Simulation summary

Formula, System, Theory, Remark, "Zero-point energy correction to the forward activation energy, with hydrogen [eV]", Forward-barrier shift from zero-point motion with deuterium [eV], ΔZPE of the reverse barrier with hydrogen [eV], Zero-point contribution to the barrier of the back reaction with deuterium [eV], ZPE correction to ΔE_rxn with ordinary hydrogen (protium) [eV], "Difference in zero-point energy between products and reactants, with deuterium [eV]"
O vacancy near the interface of SiO2 on Si0.5Ge0.5(001) at the in-plane lattice constant of Si, "0.1 Å into the amorphous SiO2 from interface 1, total charge +1, reaction: among the atoms of Si-H-Si, a step that breaks Si-H and forms Si-Si and O-H", r2SCAN, "one path at one site in one model; a more direct path may be much lower; more than one step, with one saddle converged; only H's modes are counted; not checked against measurements", -0.102, -0.072, -0.183, -0.129, 0.080, 0.057
Si dangling bond backed by two O and one Si near the SiO2/Si(111) interface, "1.4 Å into the amorphous SiO2 from interface 1, total charge +1, reaction: Si-H → bare Si + H in a nearby bond", r2SCAN, one path at one site in one model; only H's modes are counted; the same calculation in HSE06 missed its lab check, -0.143, -0.101, -0.096, -0.068, -0.048, -0.034
an O vacancy near the interface of HfSiO4 on Si(001), "2.7 Å into the amorphous HfSiO4 from interface 1, the upper (001) face of Si against HfSiO4, total charge +1, reaction: H in the O vacancy → the vacancy + H on a nearby anion", r2SCAN, one path at one site in one model; the products have a lower arrangement; only H's modes are counted; not checked against measurements, 0.039, 0.028, -0.038, -0.027, 0.078, 0.055